Computed values

With PBE0-D3(BJ)/SMD//B3LYP-D4, we obtain for hydrolytic cleavage of the gallium–nitrogen bond of the GaN model compound GaCl2(H2O)-NHGa(OH)2(H2O) by H3O⁺ in aqueous acid (reactants plus 3 explicit H2O, etchant conc. 1 M, hydrolysis route) (remark: this method missed its lab check; the metal has fewer neighbors than in many solids, so may react far more easily than its film; the metal may hold too few waters; ωB97M-V's barriers on metals are below measured ones; forms with a further bridge, which can be much lower, were left out) a Gibbs energy barrier at 25 °C (largest rise from the reactants or any minimum reached first) of 77.0 kJ/mol and a log10 of the Eyring rate per bond in s⁻¹ (25 °C, 1 mol/L of etchant) of -0.7. With DLPNO-CCSD(T)/CBS//B3LYP-D4 plus ωB97M-V/SMD solvation, we obtain for the aqueous cleavage of the Si-N bond of Si(OH)3-NHSiH3 (a cluster model of silicon nitride) by HF (1 further explicit water, etchant at 1 mol/L, associative path) (remark: this method missed its lab check; ωB97M-V's Si-N barriers are far below those from measured etch rates) a Gibbs energy barrier at 25 °C (largest rise from the reactants or any minimum reached first) of 70.2 kJ/mol and a log10 of the Eyring rate per bond in s⁻¹ (25 °C, 1 mol/L of etchant) of 0.5. Calculations on the aqueous GeH2(SiH3)-SiH3 + OH⁻ reaction (Ge–Si cleavage, SiGe cluster model) (1 additional explicit water molecule(s), etchant 1 mol/L, direct mechanism without adduct) with PBE0-D3(BJ)/SMD//B3LYP-D4 (remark: this method missed its lab check; with so few waters the barrier may be far off; ωB97M-V's barriers for Ge and SiGe are far above those from measured etch rates) yield a Gibbs energy barrier at 25 °C (largest rise from the reactants or any minimum reached first) of 92.3 kJ/mol and a log10 of the Eyring rate per bond in s⁻¹ (25 °C, 1 mol/L of etchant) of -3.4. Calculations on the aqueous oxidation of the Ge-H bond of GeH3-H by H2SO5 (3 further explicit waters, etchant at 1 mol/L, its parts already together, one-step oxidation) with PBE0-D3(BJ)/SMD//B3LYP-D4 (remark: this method missed its lab check; B3LYP-D4 and ωB97M-V disagree, so the saddle may be misplaced; ωB97M-V's barriers for Ge and SiGe are far above those from measured etch rates) yield a Gibbs energy barrier at 25 °C (largest rise from the reactants or any minimum reached first) of 96.9 kJ/mol and a log10 of the Eyring rate per bond in s⁻¹ (25 °C, 1 mol/L of preassociated etchant) of -4.2. Calculations on the cleavage of the Ge–O bond by H3PO4 in water for the Ge(OH)3-OSiH3 cluster model of oxidized SiGe (4 added explicit waters, c(etchant) = 1 mol/L, associative path instead of the lowest path located) with LC-ωPBE-D3(BJ)/SMD//B3LYP-D4 (remark: this method missed its lab check) yield a Gibbs energy barrier at 25 °C (largest rise from the reactants or any minimum reached first) of 60.7 kJ/mol. Calculations on the aqueous cleavage of the Si-C bond of Si(OH)F2-CH2SiH3 (a cluster model of SiC or SiCO) by HF with H3O⁺ (with 3 extra waters treated explicitly, 1 mol L⁻¹ preassembled etchant, via an associative path other than the lowest path identified) with ωB97M-V/C-PCM//B3LYP-D4 (remark: this method missed its lab check) yield a Gibbs energy barrier at 25 °C (largest rise from the reactants or any minimum reached first) of 165.2 kJ/mol. Calculations on the aqueous cleavage of the Si-H bond of Si-H at a corner of a ten-atom cage cut from silicon and capped with H, as on a (111) face (a cluster model of silicon) by acid hydrolysis with H3O⁺ (explicit solvation by 3 extra waters, 1 molar etchant, direct channel, not via an adduct) with PBE0-D3(BJ)/SMD//B3LYP-D4 (remark: this method missed its lab check; probably too high, as the hydronium must stay beside the bond) yield a Gibbs energy barrier at 25 °C (largest rise from the reactants or any minimum reached first) of 174.2 kJ/mol and a log10 of the Eyring rate per bond in s⁻¹ (25 °C, 1 mol/L of etchant) of -17.7. Calculations on aqueous HF/H3PO4 etching of the Si–O bond of Si(OH)3-OB(OH)2 (borosilicate glass cluster model) (with 3 extra waters treated explicitly, 1 mol L⁻¹ preassembled etchant, via an associative path other than the lowest path identified) with ωB97M-V/C-PCM//B3LYP-D4 (remark: this method missed its lab check) yield a Gibbs energy barrier at 25 °C (largest rise from the reactants or any minimum reached first) of 82.1 kJ/mol. With ωB97M-V/SMD//B3LYP-D4, we obtain for the aqueous oxidation of the Si-As bond of SiH2(OH)-AsH2 (a cluster model of arsenic-doped silicon) by ClO⁻ (3 extra explicit H2O, [etchant] = 1 M, multistep oxidation, not the lowest path found) (remark: this method missed its lab check; only the oxidant's O transfer was searched, and its Cl transfer may be much faster) a Gibbs energy barrier at 25 °C (largest rise from the reactants or any minimum reached first) of 49.6 kJ/mol. Calculations on the breaking of the Si-N bond of Si(SiH3)2(NH2)-NHSiH3 by HF in water (silicon-rich nitride cluster model) (3 added explicit waters, c(etchant) = 1 mol/L, along the associative path) with ωB97M-V/SMD//B3LYP-D4 (remark: this method missed its lab check; probably overstates the barrier, as another protonated group would leave first; a lower path may exist; ωB97M-V's Si-N barriers are far below those from measured etch rates) yield a Gibbs energy barrier at 25 °C (largest rise from the reactants or any minimum reached first) of 71.9 kJ/mol, a log10 of the Eyring rate per bond in s⁻¹ (25 °C, 1 mol/L of etchant) of 0.2 and a log10 of the second-order Eyring rate constant per bond in L mol⁻¹ s⁻¹ (25 °C, dilute limit) of 6.0. Calculations on the Si(NH2)F2-N(SiH3)2 + N(CH3)4⁺/OH⁻ reaction in water (Si–N cleavage, silicon nitride cluster model) (microsolvated by 3 additional H2O, c(preassociated etchant) = 1 mol/L, associative path) with LC-ωPBE-D3(BJ)/SMD//B3LYP-D4 (remark: this method missed its lab check; ωB97M-V's Si-N barriers are far below those from measured etch rates) yield a Gibbs energy barrier at 25 °C (largest rise from the reactants or any minimum reached first) of 65.2 kJ/mol and a log10 of the Eyring rate per bond in s⁻¹ (25 °C, 1 mol/L of preassociated etchant) of 1.4. Calculations on Nb-O bond breaking by H3PO4(aq) in Nb2O5 modeled as a NbO(OH)2-ONbO(OH)2 cluster (1 M etchant, 3 more waters treated explicitly, bond from the metal to the incoming group forms first) with LC-ωPBE-D3(BJ)/SMD//B3LYP-D4 (remark: this method missed its lab check; the metal has fewer neighbors than in many solids, so may react far more easily than its film; the metal may hold too few waters; ωB97M-V's barriers on metals are below measured ones; forms with a further bridge, which can be much lower, were left out) yield a Gibbs energy barrier at 25 °C (largest rise from the reactants or any minimum reached first) of 36.2 kJ/mol and a log10 of the Eyring rate per bond in s⁻¹ (25 °C, 1 mol/L of etchant) of 6.4. Calculations on hydrolytic Si–N scission mediated by aqueous H3PO4 in a Si(NH2)(OH)2-NHSiH3 cluster representing silicon nitride (3 added explicit waters, c(etchant) = 1 mol/L, along the associative path) with PBE0-D3(BJ)/SMD//B3LYP-D4 (remark: this method missed its lab check; another of the molecules may react from a side branch more easily; ωB97M-V's Si-N barriers are far below those from measured etch rates) yield a Gibbs energy barrier at 25 °C (largest rise from the reactants or any minimum reached first) of 38.8 kJ/mol and a log10 of the Eyring rate per bond in s⁻¹ (25 °C, 1 mol/L of etchant) of 6.0. With LC-ωPBE-D3(BJ)/SMD//B3LYP-D4, we obtain for the Nb–N hydrolysis step in wet etching of surface-oxidized niobium nitride by aqueous acid (H3O⁺ on the NbO(OH)2-NHNbO(OH)2 cluster) (reactants plus 3 explicit H2O, etchant conc. 1 M, hydrolysis route) (remark: this method missed its lab check; the metal has fewer neighbors than in many solids, so may react far more easily than its film; the metal may hold too few waters; ωB97M-V's barriers on metals are below measured ones; forms with a further bridge, which can be much lower, were left out) a Gibbs energy barrier at 25 °C (largest rise from the reactants or any minimum reached first) of 26.7 kJ/mol and a log10 of the Eyring rate per bond in s⁻¹ (25 °C, 1 mol/L of etchant) of 8.1. With r²SCAN-D4/SMD//B3LYP-D4, we obtain for H2O2/HF oxidation of the Ge-Ge bond in GeH(GeH3)(OH)-GeH3, a cluster model of germanium, in water (3 additional explicit water molecules, 1 M preassociated etchant, stepwise oxidation) (remark: this method missed its lab check; ωB97M-V's barriers for Ge and SiGe are far above those from measured etch rates) a Gibbs energy barrier at 25 °C (largest rise from the reactants or any minimum reached first) of 92.9 kJ/mol and a log10 of the Eyring rate per bond in s⁻¹ (25 °C, 1 mol/L of preassociated etchant) of -3.5. Calculations on the combined attack of H3PO4(aq) and H3O⁺(aq) that cleaves the Si–N bond in silicon nitride modeled as the cluster Si(NHSiH3)2F-NHSiH3 (with 3 extra waters treated explicitly, 1 mol L⁻¹ preassembled etchant, via an associative path other than the lowest path identified) with ωB97M-V/SMD//B3LYP-D4 (remark: this method missed its lab check; ωB97M-V's Si-N barriers are far below those from measured etch rates) yield a Gibbs energy barrier at 25 °C (largest rise from the reactants or any minimum reached first) of 47.7 kJ/mol. Calculations on the aqueous cleavage of the Si-C bond of Si(OH)3-CH3 (a cluster model of a low-k organosilicate) by HF (4 further explicit waters, etchant at 1 mol/L, an alternative to the lowest path found, associative path) with DLPNO-CCSD(T)/CBS//B3LYP-D4 plus ωB97M-V/SMD solvation (remark: this method missed its lab check) yield a Gibbs energy barrier at 25 °C (largest rise from the reactants or any minimum reached first) of 177.2 kJ/mol. With PBE0-D3(BJ)/SMD//B3LYP-D4, we obtain for the attack of aqueous HF2⁻ that breaks the Si–Si bond of the Si cluster model SiH3-SiH3 (explicit solvation by 6 extra waters, 1 molar etchant, direct channel, not via an adduct) (remark: this method missed its lab check) a Gibbs energy barrier at 25 °C (largest rise from the reactants or any minimum reached first) of 104.0 kJ/mol and a log10 of the Eyring rate per bond in s⁻¹ (25 °C, 1 mol/L of etchant) of -5.4. Calculations on the cleavage of the Si–H bond in the silicon cluster model SiH(SiH3)2–H by HF in aqueous solution (no added explicit waters, c(etchant) = 1 mol dm⁻³, adduct-free direct pathway) with ωB97M-V/C-PCM//B3LYP-D4 (remark: this method missed its lab check) yield a Gibbs energy barrier at 25 °C (largest rise from the reactants or any minimum reached first) of 172.4 kJ/mol and a log10 of the Eyring rate per bond in s⁻¹ (25 °C, 1 mol/L of etchant) of -17.4. Calculations on the Ge–H bond of the Ge cluster GeH2(GeH3)–H oxidized by aqueous H2O2 in the presence of HF (3 extra explicit H2O, preassociated etchant at 1 mol/L, concerted oxidation) with PBE0-D3(BJ)/SMD//B3LYP-D4 (remark: this method missed its lab check; B3LYP-D4 and ωB97M-V disagree, so the saddle may be misplaced; ωB97M-V's barriers for Ge and SiGe are far above those from measured etch rates) yield a Gibbs energy barrier at 25 °C (largest rise from the reactants or any minimum reached first) of 120.0 kJ/mol and a log10 of the Eyring rate per bond in s⁻¹ (25 °C, 1 mol/L of preassociated etchant) of -8.2. Calculations on the Ge–H oxidation reaction of Ge(GeH3)3-H (a model cluster for germanium) with the ClO⁻ ion in aqueous solution (3 extra explicit waters, c(etchant) = 1 mol/L, oxidation in one step) with ωB97M-V/SMD//B3LYP-D4 (remark: this method missed its lab check; B3LYP-D4 and ωB97M-V disagree, so the saddle may be misplaced; only the oxidant's O transfer was searched, and its Cl transfer may be much faster; ωB97M-V's barriers for Ge and SiGe are far above those from measured etch rates) yield a Gibbs energy barrier at 25 °C (largest rise from the reactants or any minimum reached first) of 108.9 kJ/mol, a log10 of the Eyring rate per bond in s⁻¹ (25 °C, 1 mol/L of etchant) of -6.3 and a log10 of the second-order Eyring rate constant per bond in L mol⁻¹ s⁻¹ (25 °C, dilute limit) of -6.3. Calculations on the Si(OSiH3)(OH)2-OH + OH⁻ Si-O bond-cleavage step in water, on a cluster model of SiO2 (3 added explicit waters, c(etchant) = 1 mol/L, along the associative path) with r²SCAN-D4/SMD//B3LYP-D4 (remark: this method missed its lab check) yield a Gibbs energy barrier at 25 °C (largest rise from the reactants or any minimum reached first) of 56.4 kJ/mol and a log10 of the Eyring rate per bond in s⁻¹ (25 °C, 1 mol/L of etchant) of 2.9. With ωB97M-V/C-PCM//B3LYP-D4, we obtain for H2O2/NH3 oxidation of the Ge-Ge bond in GeH(GeH3)(OH)-GeH3, a cluster model of germanium, in water (+3 explicit H2O, [etchant] = 1 mol/L, preassociated, alternative to the lowest path, stepwise oxidation) (remark: this method missed its lab check; ωB97M-V's barriers for Ge and SiGe are far above those from measured etch rates) a Gibbs energy barrier at 25 °C (largest rise from the reactants or any minimum reached first) of 117.8 kJ/mol. Calculations on the aqueous cleavage of the Si-C bond of Si(OH)2-CH2 in the ring Si(OH)2CH2(SiH2CH2) (a cluster model of SiC or SiCO) by water (neat H₂O, 3 added explicit H₂O, associative route other than the lowest-lying one located) with LC-ωPBE-D3(BJ)/SMD//B3LYP-D4 (remark: this method missed its lab check) yield a Gibbs energy barrier at 25 °C (largest rise from the reactants or any minimum reached first) of 135.7 kJ/mol.